compound	functional	work of separation [J m-2]	closest atomic contact across the interface [Å]	Φ(Cr) − Φ(Ti3AlC2) [eV]
bcc Cr(111)/α-Ti3AlC2(0001) interface	r2SCAN+rVV10	4.11	2.51	-0.70